Calculated properties

formula & space group & case & theory & remark & result \\
\hline
CuAl2 & I4/mcm & (100) surface, outer planes as cut: Al2/Al2/Cu2/Al2 at depths of 0.0/1.1/2.1/3.0 Å, axes: 6.0 × 6.0 × 4.9 Å & optB88-vdW//rev-vdW-DF2 & not checked against measurements & surface formation energy (at mid-range chemical potentials) 1.15 J m-2 \\
the gas-phase dissociation HN3⁺ → N2⁺ + NH & - & parent molecule: hydrazoic acid & ωB97M-V//ωB97X-D3(BJ) & not checked against measurements; unsure, as CCSD(T) disagrees & E_diss at 0 K 5.98 eV \\
undercoordinated C atom with three Si neighbours near the interface of 4H-SiC/SiO2 on the polar faces of the 4H-SiC & - & 0.8 Å into the 4H-SiC from interface 2, the C face, (000-1), of 4H-SiC against SiO2, total charge 0, reaction: C• + H2 → C-H + H & HISS & one path at one site in one model; the same calculation in HSE06 missed its lab check & Ea,fwd 0.73 eV; Ea,rev 0.65 eV; reaction energy ΔEr (EFS − EIS) 0.08 eV \\
the bcc W(110) / MnP-type PtSi(010) junction & - & listed from the bottom up, matched at 14:3 surface cells, strained by up to 1.8%, each crystal's close-packed rows turned from the last one's by 6° & PBEsol + Landauer transport & the same calculation in r2SCAN missed its lab check on sharp joins of pure metals; an idealized interface; a lower structure may exist & areal resistance 2.88 fΩ m²; average electron reflection coefficient, incident from the bottom W 75.7 %; mean electron reflection probability for incidence from the upper PtSi 49.3 %; conductance per area from the Landauer formula 0.2171 ×10¹⁵ S/m² \\
C2 adsorbed on Rh(111) & - & - & rev-vdW-DF2 & this method missed its lab check & reaction energy of formation from gaseous CH4 and gaseous H2 3.52 eV \\
reaction cyclo[CH(SiCl2)CHCHCHCH]* → cyclo[CH(SiCl)CHCHCHCH]* + Cl* on Si-terminated TiSi(210) (axes b < c < a) & - & - & optB88-vdW//rev-vdW-DF2 & the same calculation in rev-vdW-DF2 missed its lab check & Ea from the adsorbed reactant 0.10 eV \\
bulk MgCl2 & R-3m & etch reaction MgCl2(s) + NH3(g) → MgCl(NH2)(g) + HCl(g) & RPBE//r2SCAN+rVV10 & only r2SCAN+rVV10 has a lab check's verdict & total reaction energy per atom removed 2.98 eV \\
isolated Si⁰–Ta⁰ atom pair & - & ΔE = E_pair − ΣE_atom, lowest electronic state identified & scalar-relativistic Hartree-Fock & not checked against measurements; lacks spin-orbit coupling, which matters here & V(r = 0.9 Å) 190.1 eV; V(r = 1 Å) 122.2 eV; V(r = 1.1 Å) 78.31 eV; V(r = 1.2 Å) 50.72 eV; V(r = 1.3 Å) 33.42 eV; V(r = 1.4 Å) 22.04 eV \\
the gas-phase dissociative ionization e⁻ + Co(allyl)(CO)3 → Co(CO)3⁺ + allyl + 2 e⁻ & - & - & B2GP-PLYP-D3(BJ)//ωB97X-D3(BJ) & not checked against measurements; the double hybrid and the other functionals disagree & thermochemical threshold at 0 K 11.19 eV \\
the gas-phase reaction SiH3(OiPr) → SiH3 + OiPr & - & - & a collision-limit estimate on ωB97M(2)//PBE0-D3(BJ) & not checked against measurements & upper limit of log10 k∞ (k∞ in s⁻¹) at 200 °C -33.4; upper limit of log10 k∞ (k∞ in s⁻¹) at 300 °C -24.3; upper limit of log10 k∞ (k∞ in s⁻¹) at 400 °C -18.0 \\
monoclinic HfO2 & P21/c & interstitial Na, in the lowest form on its migration path & r2SCAN meta-GGA & a rival form or path lies close; not checked against measurements & lowest eigenvalue of the elastic dipole tensor in charge state +1, with the Fermi level at the VBM (positive for lattice expansion) 2.7 eV; intermediate principal value of the elastic dipole tensor (positive = expansive) for charge state +1, Fermi level at the VBM 11.0 eV; most positive principal value of the elastic dipole tensor for charge state +1, Fermi level pinned at the VBM (positive for an expansive defect) 14.0 eV \\
OH adsorbed on a β-Si3N4(0001) surface terminated with 6.0 NH2 nm⁻² and 6.0 NH nm⁻² & - & coverage 0.67 × 10¹⁴ cm⁻², molecular state & RPBE-D3//r2SCAN+rVV10 & not checked against measurements; a self-trapped state could be lower; the gap nearly closes, so it's sensitive to the cell and method & electronic adsorption energy ΔE_ads, exothermic negative -1.16 eV \\